Crystal & Symmetry & Case & Functional & Remark & Result & experiment \\
\hline
rock-salt PbS & - & (001) surface, 18.0 Å thick film & GGA-PBE & - & ionization potential 4.49 eV & PbS (Fm-3m): ionisation energy 5 eV (photoemission threshold) \\
CdSnP$_{2}$ & R3m, No. 160 & (11$\bar{2}$0) surface, 8.3 Å thick film & vdW-DF-C09 & - & electron affinity 4.48 eV & CdSnP2 (chalcopyrite, I-42d): electron affinity 4.41 eV \\
CoCuSi$_{2}$ & Pmc2$_{1}$, No. 26 & - & AM05 & doubtful: it includes the strain energy of another functional's geometry & formation energy -0.31 eV/atom & - \\
CaMg2Sb2 & P-3m1 & (0001) surface, 7.5 Å film & GGA-PBE & - & electron affinity 2.21 eV & - \\
PtPdSe$_{4}$ & P2/m, No. 10 & I$_{Se}$ (next to 1 Pd and 2 Pt), 1/16 substitution & PBE+D3(BJ) & - & lattice constant a 4.831 Å; lattice constant b 3.790 Å; lattice constant c 6.568 Å; mean distance from the doped site to its 3 nearest neighbours 2.692 Å; change in volume per atom 2.474 % & - \\
Heusler TiRu$_{2}$Al & Fm$\bar{3}$m, No. 225 & (110) surface, 4.3 Å thick film & GGA-PBEsol & - & surface energy 2.62 J/m2 & - \\
B2 YRh & - & (110) surface, 12.0 Å thick film & GGA-PBE & doubtful: it includes the strain energy of another functional's geometry & surface energy 1.23 J/m2 & - \\
YPaO$_{4}$ & I4$_{1}$/amd, No. 141 & (110) surface, 3.8 Å thick film & r²SCAN & - & surface energy 1.20 J/m2 & - \\
RhNiAs & P4/nmm, No. 129 & (100) surface, 8.9 Å thick film & GGA-PBEsol & - & surface energy 1.77 J/m2 & - \\
ordered Cd$_{0.5}$Hg$_{0.5}$Te & P3m1, No. 156 & (11$\bar{2}$0) surface, 9.2 Å thick film & r²SCAN & - & ionization potential 5.41 eV & - \\
ordered ZnS$_{0.5}$Se$_{0.5}$ & P3m1, No. 156 & - & SevenNet-l3i5 (machine-learned potential) & - & volume 22.0 Å³/atom & - \\
ordered Sn$_{0.25}$Si$_{0.25}$Ge$_{0.5}$ & R3m, No. 160 & B$_{Si}$, 14.3% B substitution & GGA-PBE & - & lattice constant a 4.104 Å; lattice constant c 20.53 Å; mean distance from the doped site to its 4 nearest neighbours 2.190 Å; change in volume per atom -3.290 % & - \\
AlCu & C2/m & neutral Cu-on-Al antisite, 36-atom cell, Al-rich & PBE+D3(BJ) & doubtful: it includes the strain energy of another functional's geometry & formation energy 0.22 eV & - \\
eta-AuSn$_{4}$ & Ccce, No. 68 & (001) surface, 10.0 Å thick film & rev-vdW-DF2 & doubtful: it includes the strain energy of another functional's geometry & surface energy 0.62 J/m2 & - \\
orthorhombic SnS & Pnma, No. 62 & two-dimensional (2D) nanosheet, 3-layer stack & rev-vdW-DF2 & - & ionization potential 4.59 eV & SnS (Pnma): ionisation energy 4.71 eV (single crystal, 300 K, XPS) \\
Zn$_{3}$Al$_{2}$S$_{6}$ & R3, No. 146 & Cl$_{S}$ (site 3 of 4), 1/18 substitution & r²SCAN & - & substitution energy 1.77 eV & - \\